F ingress at the Si-terminated (021) face of ZrSi₂, axes labelled so that c < a < b, coverage 1.6 nm⁻² F, lowest-energy site on the surface to lowest-energy site ≤ 2.58 Å below it by RPBE on rescaled rev-vdW-DF2 geometries (remark: not checked against measurements) => overall barrier (without zero-point energy) 2.90 eV